Simulation summary

transition-state theory on rev-vdW-DF2//r²SCAN+rVV10 run on bare W(110) surface, H2O adsorbed on a full inhibitor layer of butanethiol (bound by BuSH → C4H9S* + ½ H2; 6.1 per nm²), 1.48 nm² slab cell, gas phase at 10 Pa (remark: r2SCAN+rVV10 missed its lab check on layers' densities and losses; includes a rearrangement of the surface) finished: log10(θ) at adsorption-desorption equilibrium for the intact molecule, 250 °C, reactions ignored = -12.8
transition-state theory on ωB97M-V//r²SCAN+rVV10 run on amorphous HfO2 with 6.7 OH per nm², trimethylgallium adsorbed on a full inhibitor layer of butanethiol (bound by BuSH + OH* → C4H9S* + H2O; 3.3 per nm²), less one molecule per cell,, 1.19 nm² cell, gas at 10 Pa (remark: not checked against measurements; one patch of a glass that a learned potential made; with estimated vibrations) finished: log10(θ) at adsorption-desorption equilibrium for the intact molecule, 250 °C, reactions ignored = -4.9